First-principles data

## substrate-free ZrO₂ film 6 cation layers thick, cut parallel to the (100) plane of the monoclinic P21/c crystal, 2 O replaced by 2 F apiece on each surface per 28 Å² cell
PBEsol on r²SCAN+rVV10 geometries results
remark: not checked against measurements
surface energy γ (mean of both faces, relative to the crystal and free HF and H2O at 0 K): -0.78 J/m^2
E_rel w.r.t. bulk monoclinic P21/c, HF(g) and H₂O(g) at 0 K: -223.7 meV per cation
reaction energy ΔEr of the pristine film with HF, releasing H₂O, per O replaced by 2 F (negative if favourable): -2.051 eV
magnitude of the vacuum potential step across the slab: 0.00 eV

## substrate-free Hf₀.₅Zr₀.₅O₂ film 5 cation layers thick, cut parallel to the (101) plane of the monoclinic P21/c crystal, plane-by-plane Hf/Zr ordering, uncovered surfaces
r²SCAN on r²SCAN+rVV10 geometries results
remark: not checked against measurements
surface energy γ (mean of both faces): 1.75 J/m^2
relative energy ΔE referenced to monoclinic P21/c bulk: 897.1 meV per cation
magnitude of the vacuum potential step across the slab: 0.70 eV